{"compound": "Zn2InAl3O8", "space_group": "R-3m", "system": "at 8 GPa", "method": "DFT (r2SCAN)", "lattice parameter along the a axis [Å]": 5.706, "c [Å]": 14.68, "density ρ [g/cm³]": 5.472, "mean nearest-neighbour (NN) spacing [Å]": 1.921, "shortest Zn–neighbor distance in the first coordination shell [Å]": 1.945, "distance from Zn to its farthest first-shell neighbor [Å]": 2.001}